We ran HSE06 on SrGe2 (Pnma) and found that its calculated band gap is 0.80 eV.
We ran r2SCAN+rVV10 on NOClF4 (I4cm) and found that its calculated band gap is 2.38 eV.